{"compound": "ThCu₂Ge₂ (101)", "space_group": "I4/mmm", "method": "RPBE", "CH₃ adsorption energy (RPBE) [eV]": 0.88}